Calculated properties

Calculations on Co₂Ge₄Sc in Pnma with r2SCAN yield an electric field gradient (EFG) V_zz at scandium nuclei of 1.82 ×10²¹ V/m², a Sc quadrupolar asymmetry parameter η_Q of 0.37, a magnitude of the Sc quadrupole coupling constant of 9.70 MHz and a max. NQR freq. (Sc) of 2.05 MHz.
With r2SCAN, we obtain for C₃O₃Rb in C2/m an electric field gradient (EFG) V_zz at rubidium nuclei of 6.60 ×10²¹ V/m², a Rb quadrupolar asymmetry parameter η_Q of 0.58, a magnitude of the Rb quadrupole coupling constant of 21.3 MHz and a max. NQR freq. (Rb) of 11.2 MHz.
Calculations on NiSmZn in P6̄2m with r2SCAN yield an electric field gradient (EFG) V_zz at zinc nuclei of 1.82 ×10²¹ V/m², a Zn quadrupolar asymmetry parameter η_Q of 0.82, a magnitude of the Zn quadrupole coupling constant of 5.37 MHz and a max. NQR freq. (Zn) of 1.46 MHz.
Calculations on CCo₂In₂Y₂ in C2/m with r2SCAN yield an electric field gradient (EFG) V_zz at yttrium nuclei of -3.62 ×10²¹ V/m², an Y quadrupolar asymmetry parameter η_Q of 0.19, an electric field gradient (EFG) V_zz at cobalt nuclei of 1.57 ×10²¹ V/m², a Co quadrupolar asymmetry parameter η_Q of 0.70, a magnitude of the Co quadrupole coupling constant of 16.0 MHz and a max. NQR freq. (Co) of 3.25 MHz.
Calculations on Au₂CrPd₈ in C2/m with r2SCAN yield an electric field gradient (EFG) V_zz at chromium nuclei of 1.51 ×10²¹ V/m², a Cr quadrupolar asymmetry parameter η_Q of 0.28, a magnitude of the Cr quadrupole coupling constant of 5.49 MHz and a max. NQR freq. (Cr) of 2.78 MHz.
Calculations on NiRuTi₂ in P4/mmm with r2SCAN yield an electric field gradient (EFG) V_zz at titanium nuclei of 0.52 ×10²¹ V/m², a Ti quadrupolar asymmetry parameter η_Q of 0.00, a magnitude of the Ti quadrupole coupling constant of 3.13 MHz, a max. NQR freq. (Ti) of 0.670 MHz, an electric field gradient (EFG) V_zz at nickel nuclei of 1.54 ×10²¹ V/m² and a Ni quadrupolar asymmetry parameter η_Q of 0.00.
With r2SCAN+rVV10, we obtain for Cs3TlBr4 in P2/c an electric field gradient (EFG) V_zz at thallium nuclei of -1.13 ×10²¹ V/m² and a Tl quadrupolar asymmetry parameter η_Q of 0.76.
Calculations on BiCl₄Rb in C2/c with r2SCAN+rVV10 yield an electric field gradient (EFG) V_zz at rubidium nuclei of -2.68 ×10²¹ V/m², a Rb quadrupolar asymmetry parameter η_Q of 0.77, a magnitude of the Rb quadrupole coupling constant of 8.67 MHz, a max. NQR freq. (Rb) of 4.74 MHz, an electric field gradient (EFG) V_zz at bismuth nuclei of 8.12 ×10²¹ V/m² and a Bi quadrupolar asymmetry parameter η_Q of 0.26.
Calculations on Mg(BC4N4)2·2H2O in I-42d with r2SCAN+rVV10 yield an electric field gradient (EFG) V_zz at hydrogen nuclei of 3.47 ×10²¹ V/m², a H quadrupolar asymmetry parameter η_Q of 0.14, a magnitude of the H quadrupole coupling constant of 0.240 MHz and a max. NQR freq. (H) of 0.188 MHz.
Calculations on CGaLaY₂ in P4/mmm with r2SCAN yield an electric field gradient (EFG) V_zz at gallium nuclei of 2.41 ×10²¹ V/m², a Ga quadrupolar asymmetry parameter η_Q of 0.00, a magnitude of the Ga quadrupole coupling constant of 9.97 MHz, a max. NQR freq. (Ga) of 4.99 MHz, an electric field gradient (EFG) V_zz at carbon nuclei of -0.18 ×10²¹ V/m² and a C quadrupolar asymmetry parameter η_Q of 0.00.
Calculations on B₄Co₄TaY in P4/mmm with r2SCAN yield an electric field gradient (EFG) V_zz at cobalt nuclei of 0.96 ×10²¹ V/m², a Co quadrupolar asymmetry parameter η_Q of 0.90, a magnitude of the Co quadrupole coupling constant of 9.75 MHz and a max. NQR freq. (Co) of 1.91 MHz.
With r2SCAN, we obtain for Ag₂EuF₂SrTe₂ in P4mm an electric field gradient (EFG) V_zz at silver nuclei of -1.89 ×10²¹ V/m², an Ag quadrupolar asymmetry parameter η_Q of 0.14, an electric field gradient (EFG) V_zz at strontium nuclei of 3.62 ×10²¹ V/m², a Sr quadrupolar asymmetry parameter η_Q of 0.00, a magnitude of the Sr quadrupole coupling constant of 26.7 MHz and a max. NQR freq. (Sr) of 4.45 MHz.